Simulation summary

1. TlO₄Br (Pnma): HSE06 calculated smallest direct gap 4.773 eV
2. Cs2TcBr4I2 (I4/mmm), neutral Tc vacancy, 36-atom cell, from the pure elements: vdW-DF3-opt1 (remark: doubtful: it includes the strain energy of another functional's geometry) defect formation energy 2.5 eV
3. Pt₃GeBi₅, thin film exposing the (101̄0) face, ~11 Å thick, indexed on the ordered crystal's axes, outermost Bi replaced by Sb: TASK (remark: doubtful) density of states within about 0.2 eV of the Fermi level 0.546 states/eV per atom
4. MgZn₃SeTe₃ (Cm), (010)-oriented surface, 8.5 Å slab: HSE06 calculated band gap 2.9 eV
5. Fe6Co2Pd3Ni (P4mm), Cr substituting for Fe (site 3 of 6), 16.7% Cr: OFR2 density of states within about 0.4 eV of the Fermi level 0.843 states/eV per atom, spin polarisation near the Fermi level -37.74 %, net spin moment of the cell 18.47 μB, largest spin moment on one atom 2.924 μB
6. Sc2PAs (P4/mmm), Sb substituting for As, 1 in 8: PBEsol density of states within about 0.4 eV of the Fermi level 0.154 states/eV per atom
7. Y2Pt5Cu5 (Pmmm): r²SCAN+SOC density of states within about 0.4 eV of the Fermi level 0.395 states/eV per atom
8. LaFeCN (P4/nmm): r²SCAN+rVV10 density of states within about 0.4 eV of the Fermi level 0.388 states/eV per atom
9. PtCu₆Zn (P4/mmm), v_Zn⁰ defect, 32 atoms per supercell, pure elements as reference: LDA (remark: doubtful: it includes the strain energy of another functional's geometry) defect formation energy 2.6 eV
10. 1T-vanadium disulfide, Te_V defect, substituted fraction x = 1/9: HSE06+D3(BJ) density of states within about 0.4 eV of the Fermi level 0.129 states/eV per atom, spin polarisation near the Fermi level 55.98 %, net spin moment of the cell 8.044 μB, largest spin moment on one atom 1.841 μB
11. Fr2NaInF6 (Fm-3m), (110) surface, 9.5 Å film: PBEsol ionization energy 7.6 eV
12. TaNb₃Ru₅Co (Cm): r²SCAN energy of formation -0.3 eV/atom
13. A15 V₃Pd (Pm3̄n), In_V defect, substituted fraction x = 1/24: r²SCAN lattice constant a 4.805 Å, mean distance from the doped site to its 14 nearest neighbours 2.847 Å, change in volume per atom 1.517 %
14. Pd₃Se₂ (Cmcm), (100)-oriented surface, 3.6 Å slab: r²SCAN+SOC calculated band gap 0.0 eV
15. Pt7Sn (Fm-3m): vdW-DF2 density of states within about 0.4 eV of the Fermi level 1.170 states/eV per atom
16. In₂Si₂O₇ (indium disilicate) (Fd3̄m), Cd_In defect, substituted fraction x = 1/8: HSE06 (remark: doubtful: it includes the strain energy of another functional's geometry) substitution energy 3.3 eV
17. InGa₂PAs₂ (P3m1), v_In⁰ defect (site 1 of 2), 36-site supercell: PBEsol (remark: doubtful) net spin moment of the cell 0.311 μB, largest spin moment on one atom 0.041 μB
18. CaMnIrGe₂ (I4̄m2): PBEsol+SOC density of states within about 0.2 eV of the Fermi level 0.354 states/eV per atom, largest spin moment on one atom 2.756 μB, largest orbital moment on one atom, in size 0.066 μB
19. NbCo₂Al₃ (P4/mmm): SevenNet-l3i5 (machine-learned potential) elastic constant C44 96.57 GPa, Poisson's ratio (Hill average) 0.345, longitudinal speed of sound in a polycrystal 6.250 km/s, transverse speed of sound in a polycrystal 3.042 km/s, elastic Debye temperature 431.4 K
20. TiNbMo₂N₄ (P6̄m2), v_Mo⁰ defect, 32-site supercell: r²SCAN density of states within about 0.4 eV of the Fermi level 0.365 states/eV per atom
21. LaNiO3 (C2/c): HSE06 (remark: doubtful) largest spin moment on one atom 1.180 μB
22. EuMgBi2 (Fmmm): HSEsol net moment 1.7 μB/atom
23. Hf₂TiSiC₄ (P3m1): PBEsol calculated widest gap near the Fermi level 0.744 eV, calculated gap between filled and empty levels 0.744 eV
24. AgIn₄ (I4/m), (110)-oriented surface, 19.5 Å slab: HSE06 calculated band gap 0.0 eV
25. MgLa₂Cu₄Si₃ (C222), Zn_Si defect (5-fold site), substituted fraction x = 1/9: PET-OMAD-S (machine-learned potential) substitution energy 1.1 eV
26. YPd₂Si (P6₃/mmc): PET-MAD-S 1.6 (machine-learned potential) elastic constant C44 52.70 GPa, Poisson's ratio (Hill average) 0.321, longitudinal speed of sound in a polycrystal 5.152 km/s, transverse speed of sound in a polycrystal 2.645 km/s, elastic Debye temperature 336.8 K
27. Pt2Co3NiCu6 (Cm): PBEsol volume 12 Å³/atom
28. SrCa₃Au₂Zn₆ (Pm): PET-OMat-S (machine-learned potential) volume 22 Å³/atom
29. Au₈Sn (I4/mmm), (001)-oriented surface, 4.1 Å slab: HSE06 work function 5.0 eV
30. LaFAt2 (R3m): r²SCAN+D3(BJ) energy of formation -2.7 eV/atom
31. YbCuAl₂ (C2/m), Al_Yb⁰ defect (20-fold site), 36-site supercell: r²SCAN density of states within about 0.4 eV of the Fermi level 0.364 states/eV per atom
32. Sc6NbO12 (R-3), neutral O vacancy (4-fold site), 38-atom cell: r²SCAN mean outward shift of the defect site's first shell of neighbours 0.245 Å, largest shift of a host atom 0.419 Å